PBE0-D3(BJ)//ωB97X-D3(BJ) run on reaction MoBr₅(g) + e⁻ → MoBr₄⁺(g) + Br(g) + 2e⁻ (remark: not checked against measurements) finished: thermochemical reaction threshold ΔE(0 K) = 9.67 eV
HSE run on ZnGaInO₄ (P2/m, #10), Li-vacancy pair (Li_{Zn}–V_{O}), with its cations ordered, in its lowest form at each charge (remark: a charge isn't stable at this strain; not checked against measurements) finished: Fermi level above E_V at which the stable charge state changes between +1 and -1, with +2% biaxial strain in the (001) plane = 2.887 eV
RPBE//rev-vdW-DF2 run on the reaction CH3N(CH3)CH2CN(CH3)CH3* + O* → CH3N(CH2)CH2CN(CH3)CH3* + OH* on Ni(111) (remark: close to its periodic image, so may depend on the cell's size) finished: activation barrier with respect to the separately adsorbed reactants = 1.61 eV
r²SCAN run on α-Al₂O₃, Cl substituting for O (Cl_{O}), in its lowest form at each charge (remark: not checked against measurements) finished: min eig(P_ij), elastic dipole tensor, q = +1, E_F − E_VBM = 0 (positive for expansion) = 10.9 eV, middle eigenvalue of the elastic dipole tensor, charge state +1, E_F at the valence band maximum (positive for lattice expansion) = 15.9 eV, largest principal value of the elastic dipole tensor in charge state +1 with the Fermi level at the VBM (positive for lattice expansion) = 28.6 eV